Crystal, Space group, Case, Functional, Remark, Result
cubic TaFe4In, "F-43m, cubic", "neutral interstitial N, vs. pure elements, 24 atoms/cell", WC, doubtful: it includes the strain energy of another functional's geometry, formation energy 0.16 eV
orthorhombic Fe5As, "Cmmm, orthorhombic", "(010)-oriented surface, film thickness 17.8 Å", DFT-LDA, -, magnetization M 1.70 Bohr magnetons per atom
monoclinic CaMnCl6, "C2, monoclinic", "neutral Cl vacancy (site 2 of 3), vs. pure elements, 32 atoms/cell", DFT (r2SCAN), doubtful: it includes the strain energy of another functional's geometry, formation energy 0.90 eV
rhombohedral Zr3N4 (zirconium(IV) nitride), "R-3m, rhombohedral", "C on the N site (3-fold site), 1 in every 28 substituted", DFT (r2SCAN), -, energy of substitution 3.21 eV
GdCo2B2, -, "(101) surface slab, thickness ≈ 10 Å", BEEF-vdW, -, density of states N(E) averaged over approximately EF ± 0.2 eV 0.511 states/eV per atom; spin polarization ratio near the Fermi energy 4.71 %; maximum spin magnetic moment on a single atom 6.790 Bohr magnetons
monoclinic Ga3AlSeTe5, "Cm, monoclinic", "N on the Se site, 1 in every 5 substituted", DFT-LDA, doubtful: it includes the strain energy of another functional's geometry, energy of substitution 1.77 eV
tetragonal NaMg2AlS4, "I-42m, tetragonal", "(100)-oriented surface, film thickness 9.0 Å", WC, doubtful: it includes the strain energy of another functional's geometry, surface energy 0.80 J m-2
triclinic InAl3Sb3As, "P1, triclinic", -, DFT (PBEsol), -, hole conductivity effective mass (directional harmonic mean) 0.139 m_0; formation energy referenced to the Cm phases of InAl3Sb4 and InAl3As4 17.07 meV atom⁻¹
tetragonal CuCd2GaTe4, "I-42m, tetragonal", -, DFT (PBEsol), -, volume 30.4 Å3/atom
rhombohedral Cs6BiSbTe6, "R3m, rhombohedral", -, hybrid DFT (HSE06), -, calculated band gap Eg 1.82 eV
tetragonal Hg2GeSiAs4, "I-4, tetragonal", "Au on the Hg site (site 1 of 2), 1 in every 8 substituted", hybrid DFT (HSE06), -, calculated E_LUMO − E_HOMO 0.000 eV
rhombohedral Co3Pt3Ni, "R3m, rhombohedral", -, MACE-MPA-0 (machine-learned potential), without LO-TO splitting, top zone-centre optical mode 245 cm-1
hexagonal La5Sb3Br, "P63/mcm, hexagonal", "neutral interstitial H, vs. pure elements, 36 atoms/cell", BEEF-vdW, doubtful: it includes the strain energy of another functional's geometry, formation energy -0.05 eV
HfPd3Al2, P-3m1, "In substituting for Pd (next to 7 Al, 1 Hf and 6 Pd), 1 in 18", r2SCAN-L, doubtful: it includes the strain energy of another functional's geometry, energy of substitution 2.06 eV
In2Al2NP3, P3m1, "neutral N vacancy, 32-atom cell, from the pure elements", PET-OMat-S (machine-learned potential), -, formation energy 0.60 eV
α-Sn, Fd-3m, -, DFT (r2SCAN), -, density of states N(E) averaged over approximately EF ± 0.4 eV 0.059 states/eV per atom